HSE06 on r2SCAN geometries run on amorphous InGaZnO4, O atom (bonded to 2 In, 1 Ga and 1 Zn; 2.65 Å from the defect) at interstitial H (charge +1; as a hydroxyl; nearest metals Zn at 2.5 Å, Zn at 2.5 Å, In at 2.6 Å, In at 2.8 Å and In at 3.1 Å) (remark: such values missed their lab check; a learned potential made the glass; includes a lasting rearrangement of the glass) finished: quadrupole coupling C_Q of ¹⁷O = -3.41 MHz